First-principles data

Crystal & Symmetry & Case & Functional & Result \\
\hline
Pt$_{6}$In$_{8}$Si & R-3 & - & r2SCAN+rVV10 & ΔE$_{f}$ -0.57 eV atom⁻¹ \\
CB4Cl6O & R3m & at 0.5 GPa & optB88-vdW & electron effective mass m* 2.37 m₀ \\